Simulation summary

[r2SCAN+rVV10] Fe4TaHf3 (P4/mmm): net magnetization = 0.15 μB per atom
[DFT (r2SCAN)] (010) PdK2F3Br surface (Amm2), 19.8 Å thick: surface formation energy = 0.40 J/m2
[hybrid DFT (HSE06)] Cu2CdSiS2Te2 (C2), P substituting for Te, 1 in 8: calculated maximum gap around the Fermi energy = 1.639 eV, calculated gap between the highest occupied and lowest unoccupied levels = 0.000 eV
[LAK] (001) lead polonide surface (Fm-3m), 13.1 Å thick: E_vac − E_VBM = 4.46 eV
[hybrid DFT (HSE06)] Ca2PdAl3 (R-3m), Ge substituting for Al, 1 in 12: energy of substitution = -0.23 eV
[MACE-MPA-0 (machine-learned potential)] MgAgPdAl2 (P-1) (remark: doubtful): excess enthalpy over a mechanical mixture of C2/m MgAg2Al2 and C2/m MgPd2Al2 = -7.234 meV atom⁻¹
[OFR2] Pd6ScLa (P4/mmm), neutral scandium on the palladium site (next to 8 Pd and 4 Sc), 32-atom simulation cell, with respect to the elemental phases (remark: doubtful: it includes the strain energy of another functional's geometry): formation energy E_f = -0.95 eV
[HISS] Ca2RuAgO6 (R3), K substituting for Ca (site 1 of 2), 1 in 14: calculated maximum gap around the Fermi energy = 1.285 eV, net spin magnetic moment per cell = 6 μ_B, largest local magnetic moment (spin contribution) = 1.828 μ_B
[DFT (PBEsol)] AlIrMo (Imma): density of states within about 0.2 eV of the Fermi energy = 0.702 states/eV per atom
[MS1] Mo3TiS6Te2 (P1), neutral tellurium self-interstitial, simulation box of 24 atoms (remark: doubtful: the cells may differ in a second way, such as a distortion that only some of them made, so their differences needn't come from the stated change): density of states within about 0.4 eV of the Fermi energy = 0.332 states/eV per atom
[EV93] tin selenide (P21/m), two-dimensional crystal, 1-layer (remark: doubtful: the cells may differ in a second way, such as a distortion that only some of them made, so their differences needn't come from the stated change): hole effective mass (harmonic mean over directions) = 0.118 m₀
[DFT (PBEsol)] AlGa3As4 (R3m), substitutional lead impurity at the aluminum site (site 2 of 2), on 1 of 6 sublattice sites (remark: doubtful: it relaxed to a cell whose proportions differ from the given one's by over 8%): energy of substitution = 2.00 eV
[DFT (PBEsol)] InBi2S4I (C2/m): calculated minimum direct energy gap = 1.515 eV
[SOGGA11] AlHf4Ge7 (C2): density of states within about 0.4 eV of the Fermi energy = 0.227 states/eV per atom
[hybrid DFT (HSE06)] CdKSbCl6 (P312): calculated minimum direct energy gap = 4.316 eV
[DFT (PBEsol)] Pd5Fe4 (I4/mmm): lattice parameter a = 7.968 Å, lattice constant c = 3.795 Å, ρ = 10.41 g cm⁻³, average nearest-neighbour interatomic distance = 2.590 Å, closest atom–atom distance = 2.527 Å
[DFT (PBEsol)] (110) Al2Rh3Mo surface (P4/mmm), 4.0 Å thick: work function Φ = 4.79 eV
[SevenNet-l3i5 (machine-learned potential)] TiMo2Si2C5 (R3m), V substituting for Ti, 1 in 4: energy of substitution = 0.66 eV
[r2SCAN+D3(BJ)+SOC] Ti4HfS10 (P-3m1), neutral vacancy on the sulfur sublattice (site 3 of 5), 45-atom simulation cell, with respect to the elemental phases (remark: doubtful: it includes the strain energy of another functional's geometry): formation energy E_f = 2.44 eV
[DFT (r2SCAN)] Co3Fe2, (0001)-oriented film, roughly 8 Å in thickness, corresponding to a {111} face of the cubic parent: density of states within about 0.2 eV of the Fermi energy = 0.670 states/eV per atom, spin polarization ratio near the Fermi energy = -58.82 %, largest local magnetic moment (spin contribution) = 2.911 μ_B
[HSEsol] indium(I) sulfide (P21/m): calculated energy band gap = 0.00 eV
[DFT (r2SCAN)] zincblende SiGe: lattice parameter a = 5.545 Å
[LDA (VWN)] Au2PdCr (P4/mmm): net magnetization = 1.03 μB per atom
[DFT (LDA)] Ti8C3N4 (C2/m), neutral vacancy on the titanium sublattice (next to 3 C and 2 N), simulation box of 30 atoms: density of states within about 0.4 eV of the Fermi energy = 0.342 states/eV per atom
[DFT (PBEsol)] BiSc3YTe3 (Amm2): bulk elastic modulus = 68 GPa
[DFT (r2SCAN)] sodium hexatitanate (C2/m), substitutional cadmium impurity at the sodium site, on 1 of 4 sublattice sites: energy of substitution = 3.03 eV
[DFT (r2SCAN)] Ag5PtNi2 (Cmmm): V/N = 15.3 Å^3/atom
[EV93] (001) Au8Pt surface (I4/mmm), 6.1 Å thick (remark: doubtful): work function Φ = 4.49 eV
[TPSSh] Ir8Te3S9 (P1): calculated energy band gap = 0.89 eV
[DFT (PBEsol)] Y2CoAg (P4/mmm), (110) surface, 9.5 Å film: average nearest-neighbour interatomic distance = 2.763 Å, slab thickness between the outermost nuclei = 7.214 Å, closest atom–atom distance = 2.589 Å
[SevenNet-l3i5 (machine-learned potential)] CrAsSe (P213), neutral vacancy on the chromium sublattice, 24-atom simulation cell, with respect to the elemental phases: formation energy E_f = 2.09 eV
[DFT (r2SCAN)] Ag2Cr2TiSe6 (P-31m), (10-10) surface, 10.8 Å film: largest local magnetic moment (spin contribution) = 3.098 μ_B